Simulation summary

Ta4MoC4(100) surface (space group No. 87), film 6.9 angstroms in thickness; DFT-HSE06; D(E) averaged from about 0.2 eV below to about 0.2 eV above E_F: 0.376 states/eV per atom
CeAl2Ge2(10-11) surface (space group No. 164), film 9.7 angstroms in thickness; BEEF-vdW; D(E) averaged from about 0.2 eV below to about 0.2 eV above E_F: 1.393 states/eV per atom; spin polarization near the Fermi level: 71.44 %; maximum local spin moment: 1.016 μ_B